Calculated properties

Ba2CN2BrI in No. 8, neutral point defect C(Br), 28-atom cell by HSEsol => calculated max. energy gap near EF 3.540 eV, calculated energy gap between occupied and unoccupied states 3.540 eV, M_tot per cell 3 Bohr magnetons, highest spin magnetic moment among all atomic sites 2.385 Bohr magnetons
PbIn2Br6 in No. 146, point defect Zn(In) (site 1 of 2), 1 in 8 by DFT-LDA => calculated max. energy gap near EF 1.612 eV, calculated energy gap between occupied and unoccupied states 0.000 eV
SnTi2Sr3O9 in No. 164, point defect Zr(Ti), 1 in 4 by r2SCAN+rVV10 => calculated max. energy gap near EF 3.004 eV, calculated energy gap between occupied and unoccupied states 3.004 eV
ordered Sn0.5Ge0.5Te in No. 43, neutral point defect Sn(Ge), 32-atom cell by TASK => calculated max. energy gap near EF 0.738 eV, calculated energy gap between occupied and unoccupied states 0.738 eV
cubic CaSiO3 perovskite, point defect Pd(Si), 7.14% Pd by DFT (PBEsol) (remark: doubtful: the cell's symmetry or starting geometry may have kept it from a lower structure) => calculated max. energy gap near EF 2.632 eV, calculated energy gap between occupied and unoccupied states 1.505 eV
Pb2TlLiO6 in No. 146 by M11 => calculated max. energy gap near EF 5.766 eV, calculated energy gap between occupied and unoccupied states 5.766 eV
Ag2ZnSiTe4 in I-4 by DD-r2SCANH => calculated max. energy gap near EF 1.682 eV, calculated energy gap between occupied and unoccupied states 1.682 eV
chalcopyrite GaAgS2 in No. 122, point defect W(Ga), 1 in 10 by r2SCAN+D3(BJ) => calculated max. energy gap near EF 1.031 eV, calculated energy gap between occupied and unoccupied states 0.239 eV; vs measured: undoped GaAgS2 (chalcopyrite, I-42d): band gap = 2.7 eV (298 K)
Au3K2CsSb2 in No. 166, neutral point defect Cs(K), 32-atom cell by DFT-LDA => calculated max. energy gap near EF 0.908 eV, calculated energy gap between occupied and unoccupied states 0.908 eV
Cu2MgP2O8 in No. 5 by r2SCANh (remark: doubtful) => calculated max. energy gap near EF 2.742 eV
ordered K0.8Na0.2At in No. 166 by rMS-RPBEl => calculated max. energy gap near EF 3.510 eV, calculated energy gap between occupied and unoccupied states 3.510 eV
AsP, two-dimensional crystal by HSE06 hybrid DFT => calculated max. energy gap near EF 2.497 eV, calculated energy gap between occupied and unoccupied states 2.497 eV
sanmartinite (WZnO4), point defect Si(O) (3-fold site), 1 in 16 by HSE06 hybrid DFT => calculated max. energy gap near EF 2.015 eV, calculated energy gap between occupied and unoccupied states 2.015 eV
PtSn2S5Se, neutral point defect v(S) (site 3 of 5) in a sheet, 27-atom cell by HSE06 hybrid DFT => calculated max. energy gap near EF 1.751 eV, calculated energy gap between occupied and unoccupied states 1.751 eV
WMnBaO6 in No. 149, neutral point defect He(i), 27-atom cell by HSE06 hybrid DFT => calculated max. energy gap near EF 3.685 eV, calculated energy gap between occupied and unoccupied states 3.685 eV, M_tot per cell 9 Bohr magnetons, highest spin magnetic moment among all atomic sites 2.760 Bohr magnetons
MnBi2Se4 in I41/amd, neutral Se-on-Bi antisite, 28-atom cell by HSE06 hybrid DFT (remark: doubtful) => calculated max. energy gap near EF 0.421 eV, M_tot per cell 1 Bohr magnetons
ordered Hf0.75Zr0.25S0.5Se1.5, neutral point defect v(Hf) (site 3 of 3) in a sheet, 36-atom cell by HSEsol => calculated max. energy gap near EF 1.749 eV, calculated energy gap between occupied and unoccupied states 1.749 eV
Ga2SSe2 in No. 109 by DD-RSH-CAM => calculated max. energy gap near EF 3.468 eV, calculated energy gap between occupied and unoccupied states 3.468 eV
Ga4In2PAs5 in No. 8, neutral point defect v(As) (site 2 of 5), 36-atom cell by HSE06 hybrid DFT => calculated max. energy gap near EF 0.703 eV, calculated energy gap between occupied and unoccupied states 0.000 eV
SbN2F5 in No. 71, point defect C(N), 1 in 8 by LC-ωPBE => calculated max. energy gap near EF 9.908 eV, calculated energy gap between occupied and unoccupied states 9.908 eV, M_tot per cell 1 Bohr magnetons, highest spin magnetic moment among all atomic sites 0.315 Bohr magnetons
Mn3Na2Cl8 in No. 166, point defect O(Cl) (3-fold site), 1 in 16 by HSE06 hybrid DFT => calculated max. energy gap near EF 3.300 eV, calculated energy gap between occupied and unoccupied states 0.000 eV, M_tot per cell 29 Bohr magnetons, highest spin magnetic moment among all atomic sites 4.557 Bohr magnetons
InGa4Al3P8 in P-42m, Sb substituting for P (next to 1 Al, 2 Ga and 1 In), 1 in 16 by DD-r2SCANH => calculated max. energy gap near EF 2.031 eV, calculated energy gap between occupied and unoccupied states 2.031 eV
Al2In5CdSb8 in No. 5, close pair by HSE06 hybrid DFT => calculated max. energy gap near EF 0.643 eV, calculated energy gap between occupied and unoccupied states 0.000 eV
InHg2AgTe4 in No. 121 by CAM-B3LYP => calculated max. energy gap near EF 2.557 eV, calculated energy gap between occupied and unoccupied states 2.557 eV